Calculated properties

[DFT (LDA)] V₂Se₃ (R3̄, rhombohedral) (remark: doubtful: it includes the strain energy of another functional's geometry): energy of formation = -0.73 eV/atom
[hybrid DFT (HSE06)] MgHg₅S₆ (C222, orthorhombic) (remark: doubtful: it includes the strain energy of another functional's geometry): energy of formation = -0.43 eV/atom
[MACE-MPA-0 (machine-learned potential)] TiAuB (P-3m1): energy of formation = -0.65 eV/atom
[DFT (r2SCAN)] SnMoGe₂ (Pmc2₁, orthorhombic): energy of formation = 0.34 eV/atom
[BEEF-vdW] Ca₂AuGe₂ (C2/m, monoclinic) (remark: doubtful: it includes the strain energy of another functional's geometry): energy of formation = -0.64 eV/atom
[optPBE-vdW] BeMg2Zn2SeTe4 (Cm) (remark: doubtful: it includes the strain energy of another functional's geometry): energy of formation = -0.66 eV/atom
[DFT (PBEsol)] NaPb₂GaO₄ (I4̄2m, tetragonal): energy of formation = -1.38 eV/atom
[DFT (PBEsol)] WCo6Al5 (Cmmm), spins ferromagnetic: energy of formation = -0.49 eV/atom
[WC] MnPt6In (P4/mmm) (remark: doubtful: it includes the strain energy of another functional's geometry): energy of formation = -0.33 eV/atom
[hybrid DFT (HSE06)] Ba₂Zn₇Al (P4̄m2, tetragonal) (remark: doubtful: it includes the strain energy of another functional's geometry): energy of formation = -0.17 eV/atom
[rev-vdW-DF2] BiVSe₄ (C2/m, monoclinic): energy of formation = -0.38 eV/atom
[hybrid DFT (HSE06)] Co₂TiSi₂ (I4/mmm, tetragonal): energy of formation = -0.46 eV/atom